First-principles data

1. SrCa5Te6 [C2/m], at 600 K: r2SCAN+rVV10 frequency ω at which the normalized cumulative κL of 100 nm grains reaches 50% 57 cm⁻¹, frequency ω at which the normalized cumulative κL of 100 nm grains reaches 90% 93 cm⁻¹